First-principles data

- BaTi2O5 (C2): r2SCAN density 5.09 g/cm³, energy above competing phases 5 meV/atom, cohesive energy 6.59 eV/atom [measured: density 5.2 g/cm³ (monoclinic, single crystal)]
- TiPd2Pt (I4/mmm): linear response in PBEsol electron-phonon coupling λ 0.13
- 2H-ZnS: r2SCAN formation energy -0.98 eV per atom [measured: ZnS (phase not stated): formation enthalpy -205.98 kJ/mol (298.15 K)]
- K2LuScS4 (P2/m): HSE06 theoretical band gap 3.00 eV
- defect chalcopyrite HgGa2Se4: an optimally tuned hybrid (PBE-based, with a spin-orbit correction) theoretical excess of the least direct gap over the band gap, by the optimally tuned hybrid 0.00 eV
- NaPb7S8 (P4/mmm): r2SCAN with the coupling to phonons Sommerfeld coefficient γ in r2SCAN 21.05 mJ/(mol K²)
- TiOCl2 (Imm2): HSE06 theoretical least direct gap 3.38 eV
- K3RhH6F12 (R-3): r2SCAN with spin-orbit coupling valley splitting of the valence edge in r2SCAN 0.000 meV